Calculated properties

Q: What does PBEsol give for the point defect $\mathrm{Sb_{Bi}}$ in BiF$_6$Mo in No. 148 (1 in 4)?
A: The substitutional energy is 0.6 eV.

Q: What does PBEsol give for the point defect $\mathrm{Ta_{Zr}}$ in a sheet of HfSe$_6$SnZr (1 in 4)?
A: The substitutional energy is 1.6 eV.

Task: estimate the MS-B86bl result for Si substituting for Ge in Ti3Ge in I4/mmm (1 in 9) (remark: doubtful: it includes the strain energy of another functional's geometry).
Answer: substitutional energy 0.1 eV

Q: What does r²SCAN+D3(BJ)-ATM give for Bi substituting for Re in a sheet of ZrReSe4 (1 in 6)?
A: The substitutional energy is 0.1 eV.

Task: estimate the LDA result for Cd substituting for Sn in U3Pt3Sn4 in I-43d (1 in 16) (remark: not the ground state; doubtful: it includes the strain energy of another functional's geometry).
Answer: substitutional energy 1.2 eV

Q: What does SCAN+rVV10 give for the point defect $\mathrm{In_{Ge}}$ in ordered MgGeP$_{0.5}$As$_{1.5}$ in No. 5 (1 in 8) (remark: doubtful: it includes the strain energy of another functional's geometry)?
A: The substitutional energy is 0.5 eV.

Q: What does HSE06 give for the point defect $\mathrm{Ti_{Hf}}$ (site 2 of 3) in Hf$_3$N$_4$Ta in No. 25 (1 in 12)?
A: The substitutional energy is 0.1 eV.

Q: What does r²SCAN give for the point defect $\mathrm{I_{Te}}$ (next to 3 Ge and 3 Sc) in a sheet of GeScTe$_3$ (1 in 12)?
A: The substitutional energy is -0.8 eV.

Q: What does vdW-DF3-opt1 give for the point defect $\mathrm{B_{Al}}$ (site 1 of 2) in Al$_2$In$_5$Sb$_7$ in No. 8 (1 in 6) (remark: doubtful: it includes the strain energy of another functional's geometry)?
A: The substitutional energy is 2.3 eV.

Task: estimate the PET-OMat-S (machine-learned potential) result for Mg substituting for Co in Fe2CoGe in F-43m (1 in 8).
Answer: substitutional energy 1.4 eV

Q: What does r²SCAN give for the point defect $\mathrm{Br_{Te}}$ in ordered CdS$_{0.6}$Te$_{0.4}$ in No. 8 (1 in 6)?
A: The substitutional energy is 0.3 eV.

Q: What does rVV10 give for Cu substituting for In in InSiTe3 in P-31m (1 in 6)?
A: The substitutional energy is 1.4 eV.

Q: What does r²SCAN give for the point defect $\mathrm{Ir_{Pt}}$ in Al$_6$Cu$_2$NiPt in No. 8 (1 in 4)?
A: The substitutional energy is 0.0 eV.

Task: estimate the LDA result for the point defect $\mathrm{Cl_{Se}}$ (next to 1 Mo and 2 V) in MoSe$_4$V in No. 51 (1 in 16) (remark: doubtful: it includes the strain energy of another functional's geometry).
Answer: substitutional energy -1.1 eV

Q: What does LDA give for the point defect $\mathrm{Sn_{Te}}$ in Ga$_2$S$_2$Te in No. 109 (1 in 6) (remark: doubtful: it includes the strain energy of another functional's geometry)?
A: The substitutional energy is 1.8 eV.

Task: estimate the r²SCAN+rVV10 result for vanadium replacing iron in cubic BaFeO$_3$ (1 in 7) (remark: doubtful: it includes the strain energy of another functional's geometry).
Answer: substitutional energy -4.5 eV

Task: estimate the r²SCAN+SOC result for Al substituting for Zn (next to 9 Ni and 3 Zn) in Ni3Zn4 in P63/m (1 in 16) (remark: doubtful: it includes the strain energy of another functional's geometry).
Answer: substitutional energy -0.9 eV

Q: What does MACE-MPA-0+D3(BJ) (machine-learned potential) give for the point defect $\mathrm{Te_{Sb}}$ (site 1 of 3) in ordered InP$_{0.625}$Sb$_{0.375}$ in No. 6 (1 in 6)?
A: The substitutional energy is -0.3 eV.

Task: estimate the r²SCAN result for the point defect $\mathrm{Y_{Pt}}$ in A15 PtTi$_3$ (1 in 8).
Answer: substitutional energy 4.9 eV

Task: estimate the PET-OMat-S (machine-learned potential) result for the point defect $\mathrm{Ge_{Ga}}$ (site 4 of 9) in Ga$_9$Ir$_2$ in No. 7 (1 in 36).
Answer: substitutional energy 0.2 eV

Task: estimate the TM result for the point defect $\mathrm{Pd_{Au}}$ in AuV$_5$ in No. 65 (1 in 4) (remark: doubtful: it includes the strain energy of another functional's geometry).
Answer: substitutional energy -0.4 eV

Task: estimate the MACE-MPA-0 (machine-learned potential) result for the point defect $\mathrm{O_{C}}$ (site 1 of 5) in CSi in No. 156 (1 in 35).
Answer: substitutional energy -1.2 eV

Task: estimate the r²SCAN+rVV10 result for the point defect $\mathrm{Ge_{Bi}}$ (site 1 of 2) in Bi$_2$InSb$_3$Te$_9$ in No. 156 (1 in 6).
Answer: substitutional energy 0.8 eV

Q: What does mBEEF give for Ir substituting for Al (11-fold site) in Pt2Al3 in P-3m1 (1 in 27)?
A: The substitutional energy is 2.9 eV.

Task: estimate the r²SCAN result for the point defect $\mathrm{Cl_{Se}}$ (next to 3 Cd and 1 Zn) in ordered Cd$_{0.75}$Zn$_{0.25}$Se$_{0.5}$Te$_{0.5}$ in No. 6 (1 in 8).
Answer: substitutional energy 0.8 eV

Task: estimate the LDA result for the point defect $\mathrm{Ir_{Rh}}$ in BaP$_2$Rh$_2$ in No. 139 (1 in 10) (remark: doubtful: it includes the strain energy of another functional's geometry).
Answer: substitutional energy 0.3 eV

Task: estimate the r²SCAN+SOC result for the point defect $\mathrm{K_{La}}$ in low-temperature orthorhombic CuLa$_2$O$_4$ (1 in 8) (remark: doubtful: it includes the strain energy of another functional's geometry).
Answer: substitutional energy 5.5 eV

Q: What does r²SCAN give for the point defect $\mathrm{Ru_{Fe}}$ in Fe$_2$MgO$_4$ in No. 10 (1 in 8) (remark: doubtful: it includes the strain energy of another functional's geometry)?
A: The substitutional energy is 3.4 eV.

Q: What does PBEsol give for the point defect $\mathrm{Zn_{Al}}$ (12-fold site) in Al$_8$Mn$_4$Sc in No. 12 (1 in 16)?
A: The substitutional energy is 0.6 eV.

Q: What does LDA give for the point defect $\mathrm{Re_{Co}}$ (12-fold site) in Al$_5$Co$_2$ in No. 194 (1 in 8) (remark: doubtful: it includes the strain energy of another functional's geometry)?
A: The substitutional energy is 1.2 eV.

Q: What does PET-MAD-S 1.6 (machine-learned potential) give for the point defect $\mathrm{Al_{Ru}}$ in orthorhombic B$_2$Ru (1 in 8)?
A: The substitutional energy is 2.0 eV.

Task: estimate the HSE06 result for Pt substituting for Au (next to 10 Au and 2 Ni) in NiAu7 in Fm-3m (1 in 28).
Answer: substitutional energy 0.0 eV